optB88-vdW//rev-vdW-DF2 gives the reaction TiHCpCl2* → TiCpCl2* + H* on Al-terminated Al3Ti(110) (remark: this method puts whole depositions too far uphill) a reaction energy at infinite separation of the adsorbed species of 0.11 eV.

r²SCAN+rVV10//rev-vdW-DF2 predicts that O* + NH* → N* + OH* on Mo(321) (remark: not checked against measurements) has a reaction energy at infinite separation of the adsorbed species of 0.54 eV.

r²SCAN+rVV10//rev-vdW-DF2 predicts that the reaction NH3* → NH2* + H* on Ru(0001) precovered with 0.6 cymene per nm² (1.59 nm² cell, cymene: p-cymene) (remark: not checked against measurements) has a reaction energy at infinite separation of the adsorbed species of -0.26 eV.

RPBE//rev-vdW-DF2 predicts that the reaction ZrCl4* → ZrCl3* + Cl* on Si-terminated ZrSi2(021) (axes c < a < b) (remark: this method puts whole depositions too far uphill) has a reaction energy at infinite separation of the adsorbed species of -0.74 eV.

rev-vdW-DF2//r²SCAN+rVV10 predicts that the reaction OH* + MeSH → SMe* + H2O (MeSH = methanethiol) on amorphous SiO2 surface bearing 4.1 OH groups per nm² (cell footprint 1.45 nm²) (remark: not checked against measurements; one patch of a glass that a learned potential made; the reference surface relaxed to a lower form; the slab has a lower form) has a reaction energy from the separated reactants to the adsorbed products of 0.31 eV, a ΔE_rxn (separated reactants → separated products) of 0.68 eV and an E_des of the gaseous product of 0.37 eV.

r²SCAN+rVV10 gives the etch step (*Si)SiF3 + HCl(g) → *SiH + SiClF3(g) (HCl breaking the last Si-Si back bond; once the site has reacted with 2 F2) on fluorine-passivated Si(100)-2×1 surface with one fluorine atom on each dimer atom (computational cell spanning 1.18 nm² in the surface plane) (remark: not checked against measurements; may include the relief of strain in an etched pit) a ΔE (separated reactants → separated products) of -0.92 eV, a ΔE (separated reactants → adsorbed products) of -1.36 eV and a desorption energy E_des of the volatile product of 0.44 eV.

RPBE//rev-vdW-DF2 predicts that SiH3I* -> SiH2I* + H* on δ-Ni2Si(100) with Ni termination, in the b < a < c setting (remark: not checked against measurements; a pose with a barely broken bond is lower) has a reaction energy at infinite separation of the adsorbed species of -0.29 eV.

HSE06-D3(BJ)//r²SCAN+rVV10 gives the reaction O-H* + MoCl5 → O-MoCl4* + HCl at a full inhibitor layer of butylphosphonic acid (bound by BuPO3H2 + OH* → PC4H10O3* + H2O; 4.5 per nm²), less one molecule per cell, on hydroxylated ZrO2(-111) in the monoclinic phase, with 4.5 bridging OH/nm² (cell footprint 1.33 nm²) (remark: not checked against measurements; a surface atom is drawn up, over an unknown barrier; other bonds change too; the reference layer relaxed to a lower form; the separated products may be too high) a ΔE_rxn (separated reactants → separated products) of -1.44 eV.